Computed values

With r2SCANh, we obtain for BeCu2SiTe4 in No. 82 a computed band gap of 1.39 eV. With r2SCAN meta-GGA, we obtain for NaScB4 in P6/mmm a computed band gap of 0.00 eV. Calculations on AsCdSe3Tl in No. 31 with HSE06 hybrid DFT yield a computed band gap of 1.85 eV. Calculations on garnet-type Ca3Ge3O12Sc2 with G0W0 with spin-orbit coupling yield a computed band gap of 6.46 eV.